## gaseous Co(C12H12) (C12H12 has SMILES c1c[cH-]c(CCc2ccc[cH-]2)c1), of the crystal in space group P-3c1, Z = 18 (primitive cell)
r²SCAN on an unrelaxed geometry taken from a crystal results
E[S = 3/2] − E[S = 1/2]: 93 kJ mol⁻¹
E[S = 5/2] − E[S = 1/2]: 514 kJ mol⁻¹